According to hybrid DFT (HSE06), Cd2Mg2STe3 (P3m1) has a calculated minimum direct energy gap of 1.939 eV and a harmonic mean of the directional hole effective masses of 0.360 m0.
According to PET-MAD-S 1.6 (machine-learned potential), Cd2Hg2Se3Te (Pm) has a cell volume per atom of 31 Å^3/atom.
According to DFT (r2SCAN), Mn2Co3In (Cmmm) has a DOS within ~0.2 eV of E_F of 0.553 states/eV per atom, a spin polarisation of the electronic states near the Fermi level of -9.65 % and a highest spin magnetic moment among all atomic sites of 3.430 μB.
At the SevenNet-l3i5 (machine-learned potential) level, TaAgCu4 (F-43m) shows a heat of formation of 0.1 eV per atom.